We ran PBE on a B20 CoSi(001) slab [P213] (4.4 Å thin film) and found that its specific surface energy is 1.87 J m⁻². We ran PBEsol on the (001) surface of C54 TiSi2 [Fddd] (8.6 Å film) and found that its vacuum work function is 3.74 eV. In experiments on TiSi2 (Fddd), the work function is 3.95 eV. When a Li substitutional on Mg in a sheet of H2 Mg1 O2 (sublattice concentration 1/7) is calculated with PET-OMat-S+D3(BJ) (machine-learned potential), the substitution energy is 4.17 eV. We ran MACE-MPA-0 (machine-learned potential) on Al1 N4 Sc3 [R-3m] and found that its E_f is -1.74 eV/atom.